First-principles data

With transition-state theory on rev-vdW-DF2//r2SCAN+rVV10, we obtain for the reaction O-[C5H13O2Si]* + MoCl5 → O-MoCl4* + [C5H13O2Si]Cl at a full inhibitor layer of trimethoxy(propyl)silane (bound by Si(nPr)(OMe)3 + H* → SiC5H13O2* + CH4O; 2.8 per nm²) on amorphous SiO2 surface with an OH density of 4.1 nm⁻² (1.45 nm² cell, gas at 10 Pa) (remark: not checked against measurements; an unconfirmed saddle; one patch of a glass that a learned potential made; the slab has a lower form; with estimated vibrations) a Arrhenius activation energy of the reaction from the adsorbed state (400 °C) of 2.35 eV, a log10 of the rate constant of the reaction from the adsorbed state in s⁻¹ (400 °C) of -5.4 and a log10 of the reaction probability per collision (400 °C) of -19.5.
Calculations on the reaction N-H* + Hf(NMe2)4 → N-Hf(NMe2)3* + HNMe2 (Hf(NMe2)4 = tetrakis(dimethylamido)hafnium) at a full inhibitor layer of butylamine (bound by BuNH2 → C4H11N*; 1.7 per nm²), less one molecule per cell, on a-Si3N4 with 4.3 NH2/nm² and 4.3 NH/nm² (1.16 nm² cell, gas at 10 Pa) with transition-state theory on rev-vdW-DF2//r2SCAN+rVV10 (remark: not checked against measurements; its edge-sharing tetrahedra may be unusually reactive; one patch of a glass that a learned potential made; the slab has a lower form; with estimated vibrations) yield a Arrhenius activation energy of the reaction from the adsorbed state (250 °C) of 0.34 eV, a log10 of the rate constant of the reaction from the adsorbed state in s⁻¹ (250 °C) of 9.8 and a log10 of the reaction probability per collision (250 °C) of -3.1.
Calculations on the reaction Ru(EtCp)2 → C14H17Ru* + H* (by C-H scission; Ru(EtCp)2 = bis(ethylcyclopentadienyl)ruthenium) at a full inhibitor layer of 3-hexyne (bound by hexyne → C6H9* + ½ H2; 3.2 per nm²) on Ru (0001), bare (1.57 nm² cell, gas at 10 Pa) with transition-state theory on rev-vdW-DF2//r2SCAN+rVV10 (remark: not checked against measurements; an unconfirmed saddle; with estimated vibrations) yield a Arrhenius activation energy of the reaction from the adsorbed state (250 °C) of 1.76 eV, a log10 of the rate constant of the reaction from the adsorbed state in s⁻¹ (250 °C) of -4.2, a log10 of the reverse rate constant in s⁻¹ (250 °C) of 9.3 and a log10 of the reaction probability per collision (250 °C) of -17.1.
Calculations on the reaction O-H* + RuCpEt(CO)2 → O-RuEt(CO)2* + CpH (RuCpEt(CO)2 = dicarbonyl(cyclopentadienyl)(ethyl)ruthenium) on amorphous Al2O3 surface with an OH density of 7.2 nm⁻² (1.11 nm² cell, gas at 10 Pa) with transition-state theory on HSE06-D3(BJ)//r2SCAN+rVV10 (remark: r2SCAN+rVV10 missed its lab check on sticking probabilities; a higher saddle may lie on the way; includes a surface proton's move; one patch of a glass that a learned potential made; the slab has a lower form) yield a Arrhenius activation energy of the reaction from the adsorbed state (250 °C) of 1.28 eV and a log10 of the rate constant of the reaction from the adsorbed state in s⁻¹ (250 °C) of 0.4.
With transition-state theory on r2SCAN+rVV10, we obtain for the reaction Hf(OiPr)4 → C12H27HfO4* + H* (by C-H scission; Hf(OiPr)4 = tetraisopropoxohafnium) at a full inhibitor layer of bis(dimethylamino)dimethylsilane (bound by SiMe2(NMe2)2 → SiC4H12N* + C2H6N*; 1.3 per nm²) on W (110), bare (1.48 nm² cell, gas at 10 Pa) (remark: not checked against measurements; an unconfirmed saddle; the inhibitors move aside, over an unknown barrier; with estimated vibrations) a Arrhenius activation energy of the reaction from the adsorbed state (250 °C) of 1.18 eV, a log10 of the prefactor of the reaction from the adsorbed state in s⁻¹ (250 °C) of 9.6, a log10 of the rate constant of the reaction from the adsorbed state in s⁻¹ (250 °C) of -1.8, a log10 of the reverse rate constant in s⁻¹ (250 °C) of 3.7 and a log10 of the reaction probability per collision (250 °C) of -13.4.